When AlGa<sub>3</sub>PBi<sub>2</sub>Sb (Cm) is calculated with HSE06 hybrid DFT (remark: doubtful: it includes the strain energy of another functional's geometry), the energy of mixing from Ga4PBi2Sb and Al4PBi2Sb in the I-42m structure is 2.024 meV/atom.